An In atom (neighbours O at 2.04, 2.11, 2.15, 2.20, 2.27 and 2.56 Å; nearest metal Ga at 2.98 Å; 4.57 Å from the defect) at an O vacancy (charge +1; the missing O was bonded to 3 In; nearest metals In at 2.0 Å, In at 2.2 Å, In at 2.3 Å, Ga at 3.3 Å and Ga at 3.7 Å) in amorphous InGaZnO4 with a low mass density of 4.75 g cm⁻³ was studied in LAK on r2SCAN geometries (remark: not checked against measurements; a learned potential made the glass; the isotropic part lacks core polarization; this form is never the stable one in HSE06), where its isotropic part of the ¹¹⁵In hyperfine tensor equals 78.0 MHz, its ¹¹⁵In hyperfine interaction along the principal axis of weakest coupling equals 77.0 MHz, its ¹¹⁵In HFCC (intermediate-magnitude principal component) equals 77.0 MHz and its largest-magnitude principal value of the ¹¹⁵In hyperfine tensor equals 80.0 MHz.